Calculations on Li (110) on top of Ta3S2 (010) with r²SCAN+rVV10 yield a work of separation W_sep of 1.40 J/m^2, a shortest nearest-neighbor distance across the interface of 2.27 angstrom and a ΔΦ (film relative to the substrate) of -1.64 eV.
Calculations on monolayer WSi2N4 on RuAl(110) with r²SCAN+rVV10 with HSE06 band edges (remark: this method failed a lab check: a barrier's change between two contacts, against spectra) yield an n-SBH of 1.24 eV and a p-SBH of 1.45 eV.